| Formula | Symmetry | Theory | Remark | Result |
|---|---|---|---|---|
| PtBaRa | R3m | DFT (r2SCAN) | - | net magnetic moment 0.00 μB per atom |
| LiSO3F | C2/m | r2SCAN+rVV10 | without LO-TO splitting | highest zone-center phonon frequency 1338 cm⁻¹ |